formula	space group	system	functional	surface energy per unit area [J/m^2]
BaNbW2N6	No. 193	(10-13) surface	r²SCAN	0.02